When Pt3Pd [I4/mmm] (biaxially strained by -1.5% in the (001) plane) is calculated with r2SCAN+SOC, the electronic density of states near the Fermi level (within about 0.2 eV) is 1.580 states/eV per atom, the mean magnitude of the group velocity on the Fermi surface is 3.029 10⁵ m/s, the strain energy E_s is 4.981 meV/atom and the average in-plane stress (σ_xx + σ_yy)/2 (tensile > 0) is -3.749 GPa.
We ran DFT-PBEsol on Ni3In [Pm-3m] (+1% uniaxial strain along [110]) and found that its electronic density of states near the Fermi level (within about 0.2 eV) is 1.039 states/eV per atom, its mean magnitude of the group velocity on the Fermi surface is 2.296 10⁵ m/s, its spin polarization P close to the Fermi level is -46.45 %, its largest local spin magnetic moment μ_spin is 0.254 μ_B, its strain energy E_s is 0.764 meV/atom and its uniaxial tensile stress (negative in compression) is 1.886 GPa.
When Sc2AlGa [Fm-3m] is calculated with WC, the electronic density of states near the Fermi level (within about 0.2 eV) is 0.430 states/eV per atom and the mean magnitude of the group velocity on the Fermi surface is 3.109 10⁵ m/s.
We ran DFT-PBEsol on Ga3AlN3As [Pm] and found that its electronic density of states near the Fermi level (within about 0.2 eV) is 0.061 states/eV per atom.
We ran DFT (LDA) on Ta2V3Mn [R-3m] and found that its electronic density of states near the Fermi level (within about 0.2 eV) is 0.469 states/eV per atom.
When WCr2 [Fd-3m] is calculated with SCAN+rVV10, the electronic density of states near the Fermi level (within about 0.2 eV) is 1.278 states/eV per atom.
We ran HSE12+SOC on Ba2ZnCd [Fm-3m] and found that its electronic density of states near the Fermi level (within about 0.2 eV) is 0.603 states/eV per atom and its mean magnitude of the group velocity on the Fermi surface is 5.711 10⁵ m/s.
When Pt7Ni [Fm-3m] is calculated with WC, the electronic density of states near the Fermi level (within about 0.2 eV) is 1.714 states/eV per atom, the spin polarization P close to the Fermi level is -26.83 % and the largest local spin magnetic moment μ_spin is 0.945 μ_B.
When PdNi5 [Cmmm] is calculated with DFT-PBEsol, the electronic density of states near the Fermi level (within about 0.2 eV) is 1.629 states/eV per atom, the spin polarization P close to the Fermi level is -79.85 % and the largest local spin magnetic moment μ_spin is 0.702 μ_B.
When Co2TaSi3 [P-4m2] is calculated with MVS, the electronic density of states near the Fermi level (within about 0.2 eV) is 0.395 states/eV per atom.
When NiSi2 [Fm-3m] (ε_biax = +2.25% in the (110) plane, all other strains zero) is calculated with HISS, the electronic density of states near the Fermi level (within about 0.2 eV) is 0.227 states/eV per atom, the mean magnitude of the group velocity on the Fermi surface is 7.988 10⁵ m/s, the strain energy E_s is 14.13 meV/atom and the average in-plane stress (σ_xx + σ_yy)/2 (tensile > 0) is 7.979 GPa.
When ordered Al0.25In0.75Se [Pm-3m] (with the lattice vectors of AlIn3Te4) is calculated with DFT-r2SCAN, the electronic density of states near the Fermi level (within about 0.2 eV) is 0.548 states/eV per atom.
We ran r2SCAN+rVV10 on RhNiCu2 [Pmm2] and found that its electronic density of states near the Fermi level (within about 0.2 eV) is 0.794 states/eV per atom, its mean magnitude of the group velocity on the Fermi surface is 3.190 10⁵ m/s, its spin polarization P close to the Fermi level is -47.70 % and its largest local spin magnetic moment μ_spin is 0.755 μ_B.
We ran r2SCAN+rVV10 on La2RuGaSb [P4/mmm] and found that its electronic density of states near the Fermi level (within about 0.2 eV) is 0.407 states/eV per atom.
When Zr2CS MAX phase (ε_biax = +3% in the (10-10) plane, all other strains zero) is calculated with mBEEF, the electronic density of states near the Fermi level (within about 0.2 eV) is 0.220 states/eV per atom.
When In3Se2S2 [C2/m] (biaxially strained by -1.5% in the (001) plane) is calculated with SG4, the electronic density of states near the Fermi level (within about 0.2 eV) is 0.193 states/eV per atom.
We ran DFT-PBEsol on CoGaAl2 [Cmcm] and found that its electronic density of states near the Fermi level (within about 0.2 eV) is 0.382 states/eV per atom, its shear modulus (VRH average) is 56.58 GPa, its isotropic Young's modulus in the Voigt–Reuss–Hill (VRH) scheme is 146.2 GPa, its Hill-averaged Poisson ratio is 0.292, its aggregate compressional wave velocity V_P is 5.933 km/s and its shear sound speed (polycrystalline) is 3.214 km/s.
We ran HISS on WRhCu2 [P4/mmm] (remark: doubtful: it relaxed to a cell whose proportions differ from the given one's by over 8%) and found that its electronic density of states near the Fermi level (within about 0.2 eV) is 0.736 states/eV per atom and its mean magnitude of the group velocity on the Fermi surface is 4.252 10⁵ m/s.
We ran r2SCAN+rVV10+SOC on Zr2Ir3In2 [R-3m] and found that its electronic density of states near the Fermi level (within about 0.2 eV) is 0.284 states/eV per atom.
We ran HISS on LuPb [Cmcm] and found that its electronic density of states near the Fermi level (within about 0.2 eV) is 0.388 states/eV per atom and its mean magnitude of the group velocity on the Fermi surface is 6.605 10⁵ m/s.
We ran DFT (LDA) on ordered InP0.5Sb0.5 [R3m] and found that its electronic density of states near the Fermi level (within about 0.2 eV) is 0.051 states/eV per atom, its shear modulus (VRH average) is 25.63 GPa, its isotropic Young's modulus in the Voigt–Reuss–Hill (VRH) scheme is 66.74 GPa, its elastic constant C11 is 94.15 GPa, its elastic constant C12 is 38.89 GPa and its elastic constant C13 is 33.64 GPa.
When HfTi2 [P-6m2] is calculated with DFT-PBEsol, the electronic density of states near the Fermi level (within about 0.2 eV) is 1.100 states/eV per atom, the mean magnitude of the group velocity on the Fermi surface is 2.468 10⁵ m/s, the orientationally averaged unscreened plasma frequency is 3.641 eV, the ω_p (basal plane) is 3.635 eV, the c-axis Drude plasma frequency is 3.654 eV and the bulk resistivity × MFP, directional mean is 11.80 10⁻¹⁶ Ω m².
We ran DFT (LDA) on CuZnBi [Cmcm] and found that its electronic density of states near the Fermi level (within about 0.2 eV) is 0.284 states/eV per atom.
When AgCuZnGeTe4 [I-4] (biaxially strained by -1.5% in the (001) plane) is calculated with r2SCAN-L, the electronic density of states near the Fermi level (within about 0.2 eV) is 0.082 states/eV per atom.